| crystal | space group | case | method | remark | result |
|---|---|---|---|---|---|
| ErCuPb | P63mc | electrons | r²SCAN with spin–orbit coupling | The undoped crystal's own electrons and holes change the coefficient by 10 μV/K or more up to 10²¹ per cm³ at 300 K, up to 10²¹ at 600 K and up to 10²¹ at 900 K, and the second set's often at heavier doping and lower temperature too. Those values hang on the overlap, and on giving electrons and holes the same relaxation time. r2SCAN can close a real gap. In the DFT code and without spin-orbit coupling, HSE06 gives these bands no gap | Seebeck coefficient at 300 K (doping 1e+18 per cm³) -14 μV/K; Seebeck coefficient at 300 K (doping 1e+19 per cm³) -14 μV/K; Seebeck coefficient at 300 K (doping 1e+20 per cm³) -14 μV/K; Seebeck coefficient at 300 K (doping 1e+21 per cm³) -13 μV/K |
| ZnMg5O6 | #12 | evaluated at temperature T = 600 K | r²SCAN | - | cubic forces at classical thermal displacements percent of harmonic 18; four phonon percent of heat carrying phonons scattering 16 |